DFT results

## ordered Ga₀.₅Al₀.₅N(112̄0) slab in P3m1, 9.5 Å film
GGA-PBEsol results
ionisation energy: 5.88 eV

## indium gallium nitride (InGa₂N₃) in Imm2, (010) surface plane, 20.0 Å film
HSE06@PBE results
ionisation energy: 6.61 eV